Computed values

At the B3LYP-D4/C-PCM level, neutral Si–N hydrolysis of Si(NH2)3-N(SiH3)2 (Si3N4 cluster model) in water (3 further explicit waters, in pure water, associative path) (remark: this method missed its lab check; probably overstates the barrier, as another protonated group would leave first; ωB97M-V's Si-N barriers are far below those from measured etch rates) shows a Gibbs free energy rise ΔG (25 °C, between the two barrier-defining points of ωB97M-V) of 91.2 kJ mol⁻¹.
According to B3LYP-D4/C-PCM, the aqueous cleavage of the Sn-O bond of Sn(CH3)(OH)2-OSn(OH)2CH3 (a cluster model of a tin-oxo resist) by oxalic acid (3 further explicit waters, etchant at 1 mol/L, a path on which the metal first binds the new group) (remark: this method missed its lab check; the metal has fewer neighbors than in many solids, so may react far more easily than its film; the metal may hold too few waters; ωB97M-V's barriers on metals are below measured ones; forms with a further bridge, which can be much lower, were left out) has a Gibbs free energy rise ΔG (25 °C, between the two barrier-defining points of ωB97M-V) of 32.1 kJ mol⁻¹.